DFT results

At the GGA-PBE level, Ga3AlPAs2Sb [Cm] shows a density of 4.574 g/cm³, a mean distance to the nearest neighbour of 2.472 Å, a lattice constant a of 8.216 Å, a lattice constant b of 8.209 Å, a lattice constant c of 5.799 Å and a β of the conventional cell of 90.03 °.
According to GGA-PBEsol, the (110) surface of TiIn [P4/mmm] (10.5 Å film) has a mean distance to the nearest neighbour of 2.901 Å, a distance between the film's outermost nuclei of 8.660 Å and a shortest distance between two atoms of 2.850 Å.
At the r2SCAN meta-GGA level, P substituting for Te (next to 3 Bi) in a sheet of GeBi2Te4 (1 in 16) (remark: doubtful) shows a work function of 5.20 eV.
At the GGA-PBE level, a Si substitutional on C (SiC) (site 5 of 5) in ZrHfAl4C5 [Cm] (1 out of 15) shows a lattice constant a of 5.859 Å, a lattice constant b of 3.382 Å, a lattice constant c of 13.91 Å, a mean distance from the doped site to its 6 nearest neighbours of 2.536 Å and a change in volume per atom of 3.026 %.
At the GGA-PBE level, BaSr3 [Fm-3m] shows a density of 2.952 g/cm³, a mean distance to the nearest neighbour of 4.181 Å, a lattice constant a of 9.656 Å, a mean distance from Sr to its 8 nearest neighbours of 4.181 Å and a mean distance from Ba to its 8 nearest neighbours of 4.181 Å.
According to GGA-PBEsol, CuAu3 [Cmmm] has a density of states within about 0.4 eV of the Fermi level of 0.285 states/eV per atom.
At the revPBE level, N substituting for O (next to 2 Sb) in TaSbO5 [Pm] (1 in 20) shows a net spin moment of the cell of 1 μB and a largest spin moment on one atom of 0.810 μB.
At the GGA-PBEsol level, Bi3Pt4La4Sb [P-43m] shows a volume of 26.7 Å³ per atom.
According to GGA-PBEsol, dititanium carbide [I4_1/amd] has a volume of 13.0 Å³ per atom.
According to GGA-PBEsol, TiLaGe2(001) [Cmcm] (8.3 Å thick) has a surface energy of 1.44 J/m².
At the r2SCAN meta-GGA level, a neutral Sb-site vacancy (VSb) in CoTaSb [F-43m] (24-atom host supercell) (remark: doubtful) shows a density of states within about 0.4 eV of the Fermi level of 0.496 states/eV per atom.
According to DFT-LDA, NiCoSi2(010) [Pmc2_1] (5.8 Å thick) (remark: doubtful: it includes the strain energy of another functional's geometry) has a surface energy of 3.45 J/m².